DFT results

MgCoPd6 (space group P4/mmm) | r2SCAN meta-GGA | D(E_F) 1.02 per eV per atom
TaNa₂KO₄ (space group I4̄2m) | r2SCAN meta-GGA | splitting of the top two valence bands 0.00 eV